gas-phase dissociation CoCp(N2) → Co(N2) + Cp by CCSD(T)//ωB97X-D3(BJ) (remark: not checked against measurements; some of this molecule's thresholds have a large triples correction; a ground state's spin is unsure) => BDE at 0 K 4.15 eV
the gas-phase dissociation W(CO)5(thf) → W(CO)4(thf) + CO, thf: tetrahydrofuran by r2SCAN-D4//ωB97X-D3(BJ) (remark: not checked against measurements) => BDE at 0 K 1.80 eV
gas-phase dissociation NbCl4(NHtBu) → NbCl3(NHtBu) + Cl by B2GP-PLYP-D3(BJ)//ωB97X-D3(BJ) (remark: not checked against measurements) => BDE at 0 K 3.06 eV
the gas-phase dissociation CoCp(C2H4) → CoCp + C2H4 by CCSD(T)//ωB97X-D3(BJ) (remark: not checked against measurements; spin-contaminated) => BDE at 0 K 1.83 eV
the gas-phase dissociation TaCl3(OiPr)2 → TaCl2(OiPr)2 + Cl by ωB97M-V//ωB97X-D3(BJ) (remark: not checked against measurements) => BDE at 0 K 4.15 eV
gas-phase dissociation VCp(OH) → VCp + OH by ωB97M-V//ωB97X-D3(BJ) (remark: not checked against measurements) => BDE at 0 K 5.47 eV
gas-phase dissociation InMe2(NC4H8) → InMe(NC4H8) + CH3, ligand: pyrrolidino by CCSD(T)//ωB97X-D3(BJ) (remark: not checked against measurements) => BDE at 0 K 2.75 eV
gas-phase dissociation CoCp(C4H6) → Co(C4H6) + Cp, ligand: butadiene by B2GP-PLYP-D3(BJ)//ωB97X-D3(BJ) (remark: not checked against measurements; the double hybrid and the other functionals disagree; a ground state's spin is unsure) => BDE at 0 K 5.46 eV